formula; space group; method; result
CaCuBi2; P4/nmm; r²SCAN+rVV10; "n(Cu 3d) per atom summed over filled states 9.8; occupied Cu 3d band center relative to the Fermi level -3.05 eV; n(Bi 6s) per atom summed over filled states 1.8; occupied Bi 6s band center relative to the Fermi level -10.96 eV; n(Bi 6p) per atom summed over filled states 3.9; occupied Bi 6p band center relative to the Fermi level -2.57 eV"
MgNi2Cl6; C2/m; r²SCAN+U+rVV10; volume 20.6 Å³/atom
C5H4N2O5Sr; P21/c; hybrid DFT (HSE06); "calculated E_g (direct) 4.79 eV; bandgap calculated with spin–orbit coupling (SOC) 4.75 eV"
CsAlH5As3O12; Cc; r²SCAN shifted to the HSE06 gap; "static refractive index n(0) 1.64; ion-clamped dielectric constant 2.70; refractive index at a wavelength of 589 nm 1.66; Δn(λ → ∞) 0.015; birefringence at 589 nm 0.015; ν_d 62"